According to LAK, tetragonal HfSiTe in P4/nmm, No. 129 has a DOS within ~0.4 eV of E_F of 0.173 states/eV per atom. According to HSE12s, a neutral W vacancy in WMo5C3 in Cm (36-atom cell) has a DOS within ~0.4 eV of E_F of 0.400 states/eV per atom. At the BEEF-vdW level, Ni8In2P in P4/mmm shows a DOS within ~0.4 eV of E_F of 0.806 states/eV per atom. At the r2SCAN+D3(BJ)-ATM level, Hf on the Sc site (next to 6 Cl) in rhombohedral Sc₇BCl₁₂ in R3̄, No. 148 (1 in every 14 substituted) shows a DOS within ~0.4 eV of E_F of 0.352 states/eV per atom. According to HISS, vanadium at a substitutional site (16-fold site) in hexagonal Nb in P6₃/mmc, No. 194 (1 in every 36 substituted) has a DOS within ~0.4 eV of E_F of 0.553 states/eV per atom. According to OFR2, triclinic Zr₅N₂ in P1̄, No. 2 has a DOS within ~0.4 eV of E_F of 0.688 states/eV per atom. According to r2SCAN, Cu on the Au site (site 2 of 2) in tetragonal ScRhAu₂ in I4̄m2, No. 119 (1 in every 16 substituted) has a DOS within ~0.4 eV of E_F of 0.429 states/eV per atom. At the BEEF-vdW level, Ge substituting for Al in Rh2PtAl in I-4m2 (1 in 8) shows a DOS within ~0.4 eV of E_F of 1.020 states/eV per atom. At the TM level, Fe substituting for In in PtIn2 in Fm-3m (1 in 16) shows a DOS within ~0.4 eV of E_F of 0.466 states/eV per atom, an electron spin polarization in an energy window around E_F of -16.39 % and a largest atomic spin magnetic moment of 3.112 Bohr magnetons. According to PBEsol, Br on the B site in AlB2-type NbB₂ (1 in every 16 substituted) has a DOS within ~0.4 eV of E_F of 0.345 states/eV per atom. According to HSE12s, Ge on the P site in monoclinic BaGaP₂O₈ in C2/m, No. 12 (1 in every 6 substituted) has a DOS within ~0.4 eV of E_F of 0.516 states/eV per atom. At the MS-B86bl level, a neutral interstitial H atom in trigonal Y₃PtPd₂In₃ in P31m, No. 157 (cell size N_atoms = 27) shows a DOS within ~0.4 eV of E_F of 0.584 states/eV per atom. At the r2SCAN+rVV10 level, Au on the Sn site in orthorhombic SnZnCrSe₄ in Imma, No. 74 (1 in every 4 substituted) shows a DOS within ~0.4 eV of E_F of 0.306 states/eV per atom, an electron spin polarization in an energy window around E_F of 23.48 %, a total spin moment m_s of the cell of 11.21 Bohr magnetons and a largest atomic spin magnetic moment of 3.054 Bohr magnetons. At the MS-B86bl level, Sc8Si in I4/mmm shows a DOS within ~0.4 eV of E_F of 1.526 states/eV per atom. According to MS-PBEl, trigonal In₇Sn₂ in P3̄1m, No. 162 (remark: doubtful) has a DOS within ~0.4 eV of E_F of 0.460 states/eV per atom. According to PBEsol, a neutral Cr antisite on the Ir site (site 1 of 5) in orthorhombic CrIr₅ in Amm2, No. 38 (cell size N_atoms = 36) has a DOS within ~0.4 eV of E_F of 0.883 states/eV per atom. At the HSE06 level, In on the Ge site in trigonal Zr₃RuAl₃Ge₂ in P31m, No. 157 (1 in every 6 substituted) shows a DOS within ~0.4 eV of E_F of 0.391 states/eV per atom. According to r2SCAN, Cd on the Mg site in tetragonal Mg₂AuAg in P4/mmm, No. 123 (1 in every 16 substituted) has a DOS within ~0.4 eV of E_F of 0.270 states/eV per atom. At the HSE12 level, the neutral In vacancy (site 2 of 3) in tetragonal Rh₅In₇ in I4mm, No. 107 (cell size N_atoms = 36) shows a DOS within ~0.4 eV of E_F of 0.387 states/eV per atom. At the AM05 level, the neutral Y vacancy in rhombohedral YB in R3̄m, No. 166 (cell size N_atoms = 28) shows a DOS within ~0.4 eV of E_F of 0.701 states/eV per atom. At the HSE06 level, trigonal Ta₂Ru in P3̄m1, No. 164 shows a DOS within ~0.4 eV of E_F of 0.279 states/eV per atom. According to HSE06, a neutral Sn antisite on the Ag site in cubic AgSnBi in F4̄3m, No. 216 (cell size N_atoms = 24) has a DOS within ~0.4 eV of E_F of 0.293 states/eV per atom. According to PBEsol, a neutral Rh antisite on the Zn site in hexagonal LaRh₂Zn₃ in P6/mmm, No. 191 (cell size N_atoms = 36) has a DOS within ~0.4 eV of E_F of 0.591 states/eV per atom. According to HSE12s, ZrTi6Ge4 in R-3m has a DOS within ~0.4 eV of E_F of 0.696 states/eV per atom. At the optPBE-vdW level, rhombohedral La₆Ir₂PtNi in R3, No. 146 shows a DOS within ~0.4 eV of E_F of 0.788 states/eV per atom. According to PBEsol, a neutral Pd-on-In antisite in Pd2Au3In3 in P31m (24-atom cell) has a DOS within ~0.4 eV of E_F of 0.318 states/eV per atom. At the r2SCAN level, tetragonal LaRuIrAs₂ in I4̄m2, No. 119 shows a DOS within ~0.4 eV of E_F of 0.496 states/eV per atom. At the r2SCAN level, orthorhombic NiPd₃Cu₈Si₄ in Immm, No. 71 shows a DOS within ~0.4 eV of E_F of 0.315 states/eV per atom. At the r2SCAN level, the neutral Sb vacancy (site 3 of 3) in tetragonal La₂MnRh₃Sb₄ in P4̄m2, No. 115 (cell size N_atoms = 30) shows a DOS within ~0.4 eV of E_F of 0.492 states/eV per atom, an electron spin polarization in an energy window around E_F of 1.94 %, a total spin moment m_s of the cell of 13.13 Bohr magnetons and a largest atomic spin magnetic moment of 4.137 Bohr magnetons. At the PBEsol level, a neutral Mo vacancy (3-fold site) in TaNbMo2C3 in R3m (28-atom cell) shows a DOS within ~0.4 eV of E_F of 0.384 states/eV per atom. At the r2SCAN level, Al on the Ga site in cubic Ba₂RuIrGa₆ in Fm3̄m, No. 225 (1 in every 24 substituted) shows a DOS within ~0.4 eV of E_F of 0.351 states/eV per atom. At the PBEsol level, a neutral Zn vacancy (4-fold site) in BaZn3Ga in I4mm (25-atom cell) shows a DOS within ~0.4 eV of E_F of 0.556 states/eV per atom.